Formula  System  Method  Remark  Result
a-InGaZnO$_4$ at a low density of 5.24 g/cm³  In atom (neighbours O at 2.11, 2.12, 2.14, 2.19, 2.24 and 2.36 Å; nearest metal Ga at 3.00 Å; 5.23 Å from the defect) at an O vacancy (charge +1; the missing O was bonded to 1 In and 2 Zn; nearest metals Zn at 1.7 Å, In at 2.2 Å, Zn at 2.3 Å, Zn at 3.7 Å and In at 4.0 Å)  LAK on r2SCAN geometries  a learned potential made the glass; this form is never the stable one in HSE06  spin-up minus spin-down s-electron count in the atomic PAW sphere 0.004 electrons; atomic p spin population (PAW sphere) 0.003 electrons; atomic d spin population ρ$_d$ within the PAW radius 0.002 electrons
amorphous In-Ga-Zn-O (In:Ga:Zn = 1:3:6)  In atom (neighbours O at 2.04, 2.09, 2.13, 2.16 and 2.21 Å; nearest metal Ga at 2.99 Å; 4.52 Å from the defect) at an O vacancy (charge +1; the missing O was bonded to 4 Zn; nearest metals Zn at 1.8 Å, Zn at 2.1 Å, Zn at 2.7 Å, Zn at 2.8 Å and Ga at 3.5 Å)  LAK on r2SCAN geometries  a learned potential made the glass; this form is never the stable one in HSE06  spin-up minus spin-down s-electron count in the atomic PAW sphere 0.004 electrons; atomic p spin population (PAW sphere) 0.003 electrons; atomic d spin population ρ$_d$ within the PAW radius 0.001 electrons
amorphous Ga-Zn oxide (Ga:Zn = 1:2)  O atom (neighbours Zn at 1.89 Å (which has 3 O), Zn at 2.00 Å (4 O), Zn at 2.05 Å (5 O), Zn at 2.08 Å (5 O); 2.73 Å from the defect) at an O vacancy (charge +1; the missing O was bonded to 1 Ga and 3 Zn; nearest metals Zn at 1.6 Å, Zn at 1.9 Å, Zn at 2.2 Å, Ga at 3.2 Å and Zn at 3.2 Å)  HSE06 on r2SCAN geometries  a learned potential made the glass; this form is never the stable one in HSE06  spin-up minus spin-down s-electron count in the atomic PAW sphere 0.007 electrons; atomic p spin population (PAW sphere) 0.067 electrons
amorphous In-Ga-Zn-O (In:Ga:Zn = 4:2:3)  In atom (neighbours O at 2.04, 2.08, 2.10, 2.11 and 2.25 Å; nearest metal Zn at 3.11 Å; 5.04 Å from the defect) at an O vacancy (charge +1; the missing O was bonded to 1 In, 1 Ga and 1 Zn; nearest metals Ga at 1.9 Å, Zn at 2.4 Å, In at 2.5 Å, Zn at 2.9 Å and In at 3.5 Å)  r2SCAN meta-GGA  a learned potential made the glass; it may ionize in a larger cell; this form is never the stable one in HSE06  spin-up minus spin-down s-electron count in the atomic PAW sphere 0.004 electrons; atomic p spin population (PAW sphere) 0.002 electrons; atomic d spin population ρ$_d$ within the PAW radius 0.001 electrons
amorphous In-Ga-O with In:Ga = 1:5  O atom (neighbours Ga at 1.94 Å (which has 3 O), Ga at 1.97 Å (5 O), In at 2.22 Å (6 O), In at 2.34 Å (5 O); 2.84 Å from the defect) at an O vacancy (charge +1; the missing O was bonded to 1 In and 2 Ga; nearest metals Ga at 1.5 Å, Ga at 2.5 Å, In at 2.6 Å, In at 3.4 Å and Ga at 3.6 Å)  HSE06 on r2SCAN geometries  a learned potential made the glass; this form is never the stable one in HSE06  spin-up minus spin-down s-electron count in the atomic PAW sphere 0.009 electrons; atomic p spin population (PAW sphere) 0.042 electrons
amorphous In-Ga-Zn-O (In:Ga:Zn = 10:1:1)  Ga atom (neighbours O at 1.81, 1.85, 1.85 and 1.92 Å; nearest metal Zn at 2.75 Å; 3.08 Å from the defect) at interstitial H (charge 0; as H on metal; nearest metals Zn at 1.8 Å, In at 2.4 Å, Ga at 2.7 Å, In at 3.0 Å and Ga at 3.1 Å)  LAK on r2SCAN geometries  a learned potential made the glass; this form is never the stable one in HSE06  spin-up minus spin-down s-electron count in the atomic PAW sphere -0.003 electrons; atomic p spin population (PAW sphere) -0.003 electrons; atomic d spin population ρ$_d$ within the PAW radius 0.001 electrons
amorphous In-Ga-Zn-O (In:Ga:Zn = 1:4:1)  In atom (neighbours O at 2.07, 2.08, 2.12, 2.20 and 2.31 Å; nearest metal Zn at 2.89 Å; 4.87 Å from the defect) at an O vacancy (charge +1; the missing O was bonded to 1 In and 2 Ga; nearest metals Ga at 1.7 Å, In at 2.2 Å, Ga at 2.7 Å, In at 3.4 Å and Ga at 3.4 Å)  r2SCAN meta-GGA  a learned potential made the glass; this form is never the stable one in HSE06  spin-up minus spin-down s-electron count in the atomic PAW sphere 0.003 electrons; atomic p spin population (PAW sphere) 0.000 electrons; atomic d spin population ρ$_d$ within the PAW radius 0.000 electrons
amorphous In-Ga-Zn-O (In:Ga:Zn = 2:1:1)  In atom (neighbours O at 2.09, 2.10, 2.16, 2.19 and 2.23 Å; nearest metal In at 3.12 Å; 4.32 Å from the defect) at an O vacancy (charge +1; the missing O was bonded to 3 In; nearest metals In at 1.8 Å, In at 2.1 Å, In at 2.3 Å, In at 3.1 Å and Ga at 3.3 Å)  LAK on r2SCAN geometries  a learned potential made the glass; it may ionize in a larger cell; this form is never the stable one in HSE06  spin-up minus spin-down s-electron count in the atomic PAW sphere 0.006 electrons; atomic p spin population (PAW sphere) 0.002 electrons; atomic d spin population ρ$_d$ within the PAW radius 0.000 electrons
amorphous In-Ga-O with In:Ga = 1:2  Ga atom (neighbours O at 1.79, 1.83 and 1.88 Å; nearest metal Ga at 2.85 Å; 1.74 Å from the defect) at an O vacancy (charge +1; the missing O was bonded to 2 Ga; nearest metals Ga at 1.7 Å, Ga at 1.9 Å, Ga at 2.6 Å, In at 3.3 Å and In at 3.6 Å)  LAK on r2SCAN geometries  a learned potential made the glass; this form is never the stable one in HSE06  spin-up minus spin-down s-electron count in the atomic PAW sphere 0.036 electrons; atomic p spin population (PAW sphere) 0.070 electrons; atomic d spin population ρ$_d$ within the PAW radius 0.016 electrons
amorphous In-Zn-O with In:Zn = 1:3  O atom (neighbours Zn at 1.97 Å (which has 4 O), Zn at 2.05 Å (4 O), In at 2.15 Å (4 O), In at 2.21 Å (6 O); 3.51 Å from the defect) at an O vacancy (charge +1; the missing O was bonded to 1 In and 3 Zn; nearest metals In at 1.9 Å, Zn at 2.0 Å, Zn at 2.1 Å, Zn at 2.3 Å and Zn at 3.4 Å)  LAK on r2SCAN geometries  a learned potential made the glass; it may ionize in a larger cell; this form is never the stable one in HSE06  spin-up minus spin-down s-electron count in the atomic PAW sphere 0.003 electrons; atomic p spin population (PAW sphere) 0.035 electrons
amorphous In-Ga-Zn-O (In:Ga:Zn = 1:1:2)  Ga atom (neighbours O at 1.88, 1.93, 1.93 and 2.07 Å; nearest metal Zn at 2.81 Å; 1.76 Å from the defect) at an O vacancy (charge +1; the missing O was bonded to 2 Ga and 1 Zn; nearest metals Ga at 1.5 Å, Ga at 1.8 Å, Zn at 2.0 Å, In at 3.2 Å and Zn at 3.2 Å)  HSE06 on r2SCAN geometries  a learned potential made the glass; the structure isn't a minimum in HSE06; this form is never the stable one in HSE06  spin-up minus spin-down s-electron count in the atomic PAW sphere 0.023 electrons; atomic p spin population (PAW sphere) 0.050 electrons; atomic d spin population ρ$_d$ within the PAW radius 0.016 electrons
amorphous Ga-Zn-O with Ga:Zn = 2:1  Zn atom (neighbours O at 1.93, 1.95 and 2.04 Å; H at 1.92 Å; nearest metal Zn at 2.95 Å; 1.92 Å from the defect) at an O vacancy holding one H (charge 0; as H on metal; the missing O was bonded to 2 Ga and 1 Zn; nearest metals Zn at 1.9 Å, Ga at 2.0 Å, Ga at 2.5 Å, Ga at 2.7 Å and Ga at 3.2 Å)  HSE06 on r2SCAN geometries  a learned potential made the glass; this form is never the stable one in HSE06  spin-up minus spin-down s-electron count in the atomic PAW sphere 0.005 electrons; atomic p spin population (PAW sphere) 0.006 electrons; atomic d spin population ρ$_d$ within the PAW radius 0.005 electrons